Calculations on IrRuLaP2 (P4/nmm) with r2SCAN yield a density of states at the Fermi level with spin-orbit coupling of 0.30 per eV per atom and a binding energy per atom relative to free atoms (SOC included) of 5.78 eV atom⁻¹.
With r2SCAN, we obtain for Sn12Pt4Ca (Im-3) a density of states at the Fermi level with spin-orbit coupling of 0.48 per eV per atom.
Calculations on HfTi3Pd12 (P4/mmm) with r2SCAN yield a density of states at the Fermi level with spin-orbit coupling of 0.30 per eV per atom.
Calculations on LaIrPd (Imma) with r2SCAN yield a density of states at the Fermi level with spin-orbit coupling of 0.59 per eV per atom.